formula	space group	system	functional	result
YScIn	P4/nmm	-	r²SCAN+SOC	formation energy -0.48 eV per atom
Cs2NaIrCl6	Fm-3m	+1.6% uniaxial strain along [110], other dimensions held	r²SCAN+D3(BJ)	static dielectric constant 6.1
PtAu₃	No. 12	-1.2% biaxial strain in the (001) plane	HISS+SOC	density of states within about 0.2 eV of the Fermi level 0.315 states/eV per atom; mean Fermi velocity 9.062 10⁵ m/s; energy relative to the unstrained cell 1.616 meV/atom; mean in-plane stress, positive in tension -0.896 GPa
BaAu₂SiSe₄	No. 23	-	PBEsol+D3	theoretical band gap 0.98 eV